Computed values

According to PBEsol on rescaled r²SCAN geometries, a freestanding 0.6-nm-diameter nanowire oriented along the [100] direction of CoSi2 [No. 225] (modeled as a periodic Co4Si8 cell of 12 atoms) (remark: partly reconstructed from the ideal cut) has a density of states at the Fermi level of 0.588 states/(eV atom).
According to RPBE on rescaled r²SCAN geometries, a free-standing 1.33 nm diameter [110] nanowire of Ta [Im-3m] (36 atoms per repeat) (remark: functionals differ widely on its moments) has a density of states at the Fermi level of 1.38 states/(eV atom).